Simulation summary

We ran r2SCAN on Al on Ni's site in NiSi (Pnma) (remark: not checked against measurements) and found that its ΔEf relative to the most stable Al site (Ni-rich limit set by E_f = 0 for a native defect) is 3.72 eV, its ΔEf relative to the most stable Al site (Si-rich limit set by E_f = 0 for a native defect) is 0.00 eV and its formation energy relative to the most stable Al site, at the midpoint of the chemical potential range is 1.62 eV.
We ran r2SCAN+rVV10 on PCl3 adsorbed on bare Ge(100), with buckled dimers (p(2×2)) (coverage 0.78 per nm², intact) (remark: this method missed its lab check; at best metastable, as a reacted form is lower in r2SCAN+rVV10) and found that its E_ads (negative for stable adsorption) is -0.95 eV.
When a freestanding HfO₂ membrane with (001) faces and 2 cation layers, derived from the polar oIII polymorph (Pca2_1) (polar axis along c, uptake of 2 H₂O per face per 26 Å² cell, face polarity as cut) is calculated with LDA on r2SCAN+rVV10 geometries (remark: not checked against measurements), the energy of the parent bulk crystal relative to the bulk monoclinic (P21/c) phase is 48.6 meV per cation.
When the reactant complex of the gas-phase reaction MoH2Cp2 + SiH3OH → MoH(OSiH3)Cp2 + H2 (singlet; second reactant: a molecular model of a lone silanol, in its smallest model; surface modeled: silica) is calculated with PBE0-D3(BJ)//ωB97X-D3(BJ) (remark: not checked against measurements), the enthalpy relative to the separated reactants at 298 K is -37.2 kJ/mol.
When Cu at the Ti position in anatase TiO₂ (No. 141) (charge +1, spin 2, about Cs symmetry, nucleus: O with 1 Cu at 2.04 Å and 2 Ti at 2.08 to 2.15 Å, 2.04 Å from the atom with the most spin) is calculated with r2SCAN on HSE06 geometries (remark: a lower, rearranged state exists), the eQV_zz/h at the ¹⁷O nucleus is -11.5 MHz and the Voronoi spin population of the atom is 0.943 electrons.
When Ge–O bond cleavage in Ge(OH)F₂-OGe(OH)₃ (a cluster model of GeO₂) by HF₂⁻ in aqueous solution (1 M etchant, 3 more waters treated explicitly, associative channel) is calculated with PBE0-D3(BJ)/SMD//B3LYP-D4 (remark: this method missed its lab check), the G_rel of the 3rd intermediate (adduct, T = 25 °C, zero at isolated reactants) is -38.3 kJ/mol, the ΔG_TS4 relative to the sum of the isolated reactants (Ge-O scission, T = 25 °C) is -20.4 kJ/mol and the free energy of the product complex with respect to the isolated reactants at 25 °C is -47.9 kJ/mol.
When polar orthorhombic (Pca21) HfO₂ with Gd on 6.25% of the cation sites and compensating vacancies on 1.56% of the O sites ((001)-oriented film, ε = -2% (biaxial), one Hf₃₀Gd₂O₆₃ special quasirandom structure, monodomain, x1 along the long cell axis, x3 along P referenced to fluorite) is calculated with PBEsol (remark: not checked against measurements), the out-of-plane d33,f of a substrate-clamped film is -2.11 pm/V.
When the reaction MoO2(acac)2* → MoO2(CH3C(O)CC(CH3)O)(acac)* + H* on Mo(110) precovered with 11.4 Si per nm² (1.75 nm² cell, acac: acetylacetonate) is calculated with rev-vdW-DF2 (remark: the barrier may be too high, as the path starts above the reactants' lowest state), the breaking C-H bond distance at the TS is 1.59 angstrom, the imaginary frequency of the transition state (magnitude, rigid slab) is 1020 cm^-1, the net charge on the adsorbate at the saddle point (Bader partitioning) is -4.35 e and the ΔE_ZPE‡ for the forward reaction is -0.16 eV.
We ran PBEsol + Boltzmann transport with a constant relaxation time on Pd2Ga (Pnma) (r2SCAN structure, axes b < a < c) (remark: the same calculation in r2SCAN missed its lab check on Hall coefficients for a constant mean free path) and found that its ordinary RH (B ∥ a, B → 0, 295 K) is 1.95 ×10⁻¹⁰ m³/C, its ordinary Hall coefficient R0 at 295 K in a weak field parallel to b (negative for electron-like carriers) is 0.239 ×10⁻¹⁰ m³/C, its RH (ordinary, B → 0, B ∥ c, T = 295 K, negative if electron-like) is 3.06 ×10⁻¹⁰ m³/C and its ordinary Hall coefficient R0 in the weak-field limit at 295 K, averaged over directions (negative for electron-like carriers) is 1.75 ×10⁻¹⁰ m³/C.
When GaN (space group P63mc) doped with 2.7×10²¹ cm⁻³ Zn (6.25% of the Ga sublattice) (periodic neutral impurities, r2SCAN lattice of the undoped host, spin-orbit coupling neglected) is calculated with LAK on r2SCAN geometries (remark: not checked against measurements), the Zn character of the CBM is 1.4 % and the minority-spin CBM minus majority-spin CBM is 0.019 eV.
When Cl₂ on fluorinated β-phase Ga₂O₃(010) with terminal and bridging F densities of 2.9 and 8.7 nm⁻² (adsorbed without dissociation, 0.73/nm²) is calculated with r2SCAN+rVV10 (remark: the surface is metastable, as it has a lower form), the adsorbate charge state from Bader charge analysis (net charge, electron gain negative) is 0.06 e and the adsorption-induced vacuum level shift is -0.39 eV.
We ran rev-vdW-DF2//r2SCAN+rVV10 on the etch step (*O)3Si(OH) + H2O(g) + NH3(g) → (*O)2Si(OH)2 + *OH + NH3(g) (H2O breaking the Si-O back bond, with NH3 as the proton's relay) on (101) surface of α-cristobalite SiO₂ with a single-silanol density of 4.9 nm⁻² (1.63 nm² slab model) (remark: not checked against measurements) and found that its ΔE_ads of the co-adsorbed reactant pair (negative if favorable) is -1.27 eV, its relative energy of the separated products (separated reactants = 0) is 0.26 eV, its ΔEr for the most favorable site identified (isolated reactants → isolated products) is -0.07 eV and its final-state energy relative to the separated reactants (products still adsorbed) is -0.43 eV.
When the gas-phase reaction BiH2(iPr) → BiH + C3H8 is calculated with CCSD(T)//PBE0-D3(BJ) (remark: not checked against measurements; spin-orbit coupling is treated only roughly), the enthalpy change of the reaction at 298 K is -21.9 kJ/mol.
When the reaction RuO3(OH)* + H2 → RuHO3* + H2O on Cu2O(100) with 5.6 bridging OH per nm² (a model of copper's native oxide), carrying the product of O-H* + RuO4 → O-RuO3(OH)* (supercell area 1.43 nm², p_gas = 10 Pa) is calculated with transition-state theory on optB88-vdW//r2SCAN+rVV10 (remark: not checked against measurements; a higher saddle may lie on the way; a lower path may exist; a spin crossing wasn't calculated; its electronic state is in doubt; the precursor's own reaction is doubtful; with estimated vibrations), the base-10 logarithm of the per-site net rate in s⁻¹ at 150 °C, assuming no competing reactions is -12.2, the base-10 logarithm of the per-site net rate in s⁻¹ at 250 °C, assuming no competing reactions is -9.3, the base-10 logarithm of the per-site net rate in s⁻¹ at 350 °C, assuming no competing reactions is -7.4 and the base-10 logarithm of the per-site net rate in s⁻¹ at 450 °C, assuming no competing reactions is -6.0.
When the gas-phase reaction Ba(acac)2 → Ba(acac) + acac (acac: acetylacetonato) is calculated with a collision-limit estimate on r2SCAN-D4//PBE0-D3(BJ) (remark: not checked against measurements), the maximum possible log10 k∞ at 200 °C, k∞ in s⁻¹ is -31.1, the maximum possible log10 k∞ at 300 °C, k∞ in s⁻¹ is -22.1 and the maximum possible log10 k∞ at 400 °C, k∞ in s⁻¹ is -15.8.
When one Zn adatom on unsupported graphene with a hexagonal hexavacancy, one whole carbon ring taken out is calculated with r2SCAN+rVV10 (remark: not checked against measurements; the atom falls into the opening, which then holds it; leaving the opening costs more), the through-sheet diffusion barrier from where the atom lands is 0.00 eV.
When the reaction SnCl4 → SnCl3* + Cl* (opening one of the surface's Si-Si bonds) on Cl-passivated Si(100)-2×1 with each dimer atom bonded to one Cl (supercell area 1.18 nm², p_gas = 10 Pa) is calculated with transition-state theory on rev-vdW-DF2//r2SCAN+rVV10 (remark: this method missed its lab check on sticking probabilities; a lower path may exist; its electronic state is in doubt), the Arrhenius activation energy for reaction from the adsorbed state (250 °C) is 2.04 eV, the log10[k(250 °C)/s⁻¹] for the adsorbed precursor state reacting is -6.9, the log10 of the back-reaction rate constant in s⁻¹ at 250 °C is 7.6 and the log10 of the site-normalized forward reaction rate in s⁻¹ at 250 °C, treating the reaction as irreversible is -17.1.
When gaseous iPr (name: isopropyl radical) is calculated with PBE0-D3(BJ)//ωB97X-D3(BJ) (remark: this method's mean absolute error is over its lab check's limit; more diffuse functions might bind the anion more; the ion is at best metastable), the electron affinity (adiabatic) is -0.41 eV.
We ran optB88-vdW//r2SCAN+rVV10 on the reaction Mo(MeCp)(CO)2(NO) → Mo(MeCp)(CO)(NO)* + CO (Mo(MeCp)(CO)2(NO) = dicarbonyl(methylcyclopentadienyl)(nitrosyl)molybdenum) on TiN(111) covered by a complete O layer continuing the N sublattice, with H on one third of the O atoms (slab cell with a surface area of 0.93 nm²) (remark: r2SCAN+rVV10 missed its lab check on barriers) and found that its barrier height measured from the adsorbed state is 1.73 eV and its energy of the transition state with respect to the separated reactants is 0.71 eV.
We ran r2SCAN on an O atom (bonded to 4 Zn; 3.76 Å from the defect) at an O vacancy holding one H (charge +1; as H on metal; the missing O was bonded to 1 In, 1 Ga and 2 Zn; nearest metals Zn at 1.9 Å, In at 2.0 Å, Ga at 2.9 Å, Zn at 3.5 Å and Zn at 3.6 Å) in amorphous In-Ga-Zn oxide (In:Ga:Zn = 5:1:6) (remark: such values missed their lab check; a learned potential made the glass; includes a lasting rearrangement of the glass) and found that its oxygen-17 quadrupolar coupling C_Q is -1.96 MHz and its EFG asymmetry parameter η is 0.42.
When the gas-phase dissociative electron attachment e⁻ + ScH(OMe)2 → ScH(OMe)⁻ + OCH3 is calculated with ωB97M-V//ωB97X-D3(BJ) (remark: not checked against measurements), the reaction threshold energy from thermochemistry at 0 K is 4.38 eV.
When a surface O atom (bonded to 2 Al, and to Hf of the adsorbate; accepting an H bond from O; level with the adsorbate-free surface's top heavy atom) beside the adsorbed product of the step O-H* + HfCl4 → O-HfCl3* + HCl on hydroxylated α-Al2O3(0001), with 15.3 bridging OH per nm² (coverage 0.73 per nm²) is calculated with r2SCAN on r2SCAN+rVV10 geometries (remark: the product may have lower forms), the net Bader charge of the oxygen atom in the ground state is -1.46 e and the final-state Bader charge of O, including the core-hole charge is -0.86 e.
We ran B2GP-PLYP-D3(BJ)//ωB97X-D3(BJ) on the gas-phase dissociative electron attachment e⁻ + ZrPhCl3 → ZrCl3 + Ph⁻ (remark: not checked against measurements) and found that its reaction threshold energy from thermochemistry at 0 K is 2.54 eV.
When an In atom (bonded to 5 O and 1 H; to 5 O without the defect; 1.97 Å from the defect) at interstitial H (charge -1; as H on metal; nearest metals Zn at 1.8 Å, In at 2.0 Å, In at 2.1 Å, Zn at 3.2 Å and In at 3.3 Å) in amorphous In-Ga-Zn oxide (In:Ga:Zn = 10:1:1) is calculated with r2SCAN (remark: such values missed their lab check, which had only other elements; a learned potential made the glass; usually not the lowest form at this charge), the quadrupole coupling constant C_Q of ¹¹⁵In is 225 MHz and the EFG asymmetry parameter η is 0.20.
We ran HSE06 on C on Si's site with added H near the interface of HfO2/SiO2 on Si0.75Ge0.25(001) strained to Si (3.1 Å deep in Si₀.₇₅Ge₀.₂₅, from interface 1 at its top (001) face bordering SiO₂) (remark: one site in one model; this method missed its lab check) and found that its A_iso(29Si) of the atom with the highest spin population, q = 0 is -158.1 MHz.
When the surface reaction CH₃NC(CH₂)O* + O* ⟶ CH₃NC(CH)O* + OH* on the Ru(101̄1) slab is calculated with harmonic transition-state theory on optB88-vdW//rev-vdW-DF2 (remark: the same calculation in rev-vdW-DF2 missed its lab check on barriers), the log10 of the forward rate constant in s⁻¹ at 200 °C, per site at unit coverages is -0.6, the log10 of the forward rate constant in s⁻¹ at 300 °C, per site at unit coverages is 1.8, the log10 of the forward rate constant in s⁻¹ at 400 °C, per site at unit coverages is 3.5 and the log10 of the site-normalized backward rate constant in s⁻¹ at unit coverages, 300 °C is 5.0.
We ran r2SCAN+rVV10 on polar orthorhombic (Pca21) Hf₀.₅Zr₀.₅O₂ with Ga on 6.25% of the cation sites and compensating vacancies on 1.56% of the O sites ((001) layer under equibiaxial strain of -1%, one Hf₁₅Zr₁₅Ga₂O₆₃ special quasi-random cell, domain-wall-free switching with interchange of spacer and polar sublayers) and found that its V‡ per cation site is 32.90 Å^3 and its calculated electronic band gap (at the transition state) is 4.09 eV.
We ran LAK on r2SCAN geometries on an O atom (bonded to 1 In and 2 Ga; 3.52 Å from the defect) at an O vacancy holding one H (charge -1; as H on metal; the missing O was bonded to 2 In and 1 Ga; nearest metals Zn at 1.5 Å, In at 1.9 Å, Zn at 2.1 Å, Zn at 2.6 Å and Ga at 3.0 Å) in InGaZnO₄ quenched into the amorphous state at 270 K ps⁻¹ (remark: such values missed their lab check; a learned potential made the glass; metals trap two of the electrons, and in HSE06 such forms are almost never as stable as charge +1; includes a lasting rearrangement of the glass) and found that its oxygen-17 quadrupolar coupling C_Q is 3.01 MHz.
We ran ωB97M-V//ωB97X-D3(BJ) on the gas-phase reaction Hf(CH3O)3Cp + SiH(OSiH3)3 → Hf(Si(OSiH3)3)(CH3O)2Cp + CH3OH (second reactant: a molecular model of a hydride; surface modeled: silica) (remark: not checked against measurements) and found that its ΔH of reaction at 298 K is 145.9 kJ/mol, its ΔG_rxn (100 °C, 1 bar) is 157.9 kJ/mol, its ΔG_rxn (200 °C, 1 bar) is 160.7 kJ/mol, its ΔG_rxn (300 °C, 1 bar) is 163.5 kJ/mol and its ΔG_rxn (400 °C, 1 bar) is 166.2 kJ/mol.
When wurtzite AlN co-doped with Ca (8.33% of cation sites) and Zr (8.33% of cation sites) (zero stress, one Al₄₀Ca₄Zr₄N₄₈ special quasirandom structure (SQS), single-domain) is calculated with LDA (remark: not checked against measurements), the C11 is 321 GPa, the C12 is 143 GPa, the C13 is 123 GPa, the C33 is 274 GPa and the C44 is 95 GPa.
When Cl at the As position in As1 Ga1 (charge +1, spin 1/2, about C3v symmetry, nucleus: As with 4 Ga at 2.45 to 2.46 Å, 8.39 Å from the atom with the most spin, mean of 6 alike) is calculated with PBEsol on HSE06 geometries (remark: this charge is never the stable one; the isotropic part lacks core polarization; in a test radical the isotropic part was over 25% off the all-electron value), the ⁷⁵As isotropic hyperfine coupling constant a_iso is 17.0 MHz and the ⁷⁵As anisotropic hyperfine constant b (A∥ = a + 2b) is 0.39 MHz.
When the gas-phase reaction TeH(NEtMe) → TeH(NHMe) + C2H4 is calculated with transition-state theory on CCSD(T)//PBE0-D3(BJ) (remark: not checked against measurements), the log10(k∞/s⁻¹) at 200 °C is -15.7, the log10(k∞/s⁻¹) at 300 °C is -10.6 and the log10(k∞/s⁻¹) at 400 °C is -7.0.